First-principles data

SiMe3Cl adsorbed on hydroxylated α-Al2O3(1-102), with 4.1 terminal OH and 4.1 bridging OH per nm², coverage 0.82 per nm², reacted: split into SiC3H9 (on O) and Cl (on Al), 1 Si-Cl bond opened
functional: r2SCAN+rVV10
remark: not checked against measurements; other products may be lower
reactive chemisorption energy, gas-phase reference (negative = exothermic): -1.82 eV

hydroxylated wz-ZnO(0001) (5.6 μ-OH nm⁻²), O atom (in C2H7GaNO; bonded to H and Ga) of the adsorbed product of the step O-Ga(NMe2)2* + H2O → O-Ga(NMe2)(OH)* + HNMe2 (earlier: Ga(NMe2)3 monomer binds at O-H and loses NMe2 as HNMe2), coverage 0.92 per nm²
functional: r2SCAN ΔSCF on r2SCAN+rVV10 geometries
remark: its lab check passed, but had no case like this; the slab has an unscreened polarization field; the slab's own field lowers the top's lines by roughly 0.2 eV against the substrate's; the product may have lower forms
BE(O 1s) relative to E_vac of the surface prior to adsorption (single-line experimental calibration): 534.37 eV
XPS chemical shift of O 1s from the substrate component: 1.09 eV
ΔBE_initial(O 1s) vs. substrate peak: -0.67 eV